Calculated properties

Within DFT (r2SCAN), Ba3Au2In9 (Immm) is found to have an electrons per atom (filled shells, Ba 5p) of 5.9, a band centre from the Fermi level (filled shells, Ba 5p) of -13.81 eV, an electrons per atom (filled shells, Au 5d) of 9.7, a band centre from the Fermi level (filled shells, Au 5d) of -4.48 eV, an electrons per atom (filled shells, In 5s) of 1.2 and a band centre from the Fermi level (filled shells, In 5s) of -5.48 eV.
TiPtAl (P-62m) was studied in DFT (r2SCAN), where its electrons per atom (filled shells, Ti 3d) equals 2.8, its band centre from the Fermi level (filled shells, Ti 3d) equals -2.36 eV, its electrons per atom (filled shells, Pt 5d) equals 8.9, its band centre from the Fermi level (filled shells, Pt 5d) equals -4.58 eV, its electrons per atom (filled shells, Al 3p) equals 2.5 and its band centre from the Fermi level (filled shells, Al 3p) equals -3.69 eV.
Within r2SCAN+U, SrMg14MnO16 (Pmmm) is found to have an electrons per atom (filled shells, Mn 3d) of 5.2, a band centre from the valence band top (filled shells, Mn 3d) of -3.00 eV, an electrons per atom (filled shells, O 2p) of 5.5 and a band centre from the valence band top (filled shells, O 2p) of -4.49 eV.
Within DFT (r2SCAN), TlInS2 (R-3m) is found to have an electrons per atom (filled shells, S 3p) of 4.7 and a band centre from the valence band top (filled shells, S 3p) of -2.62 eV.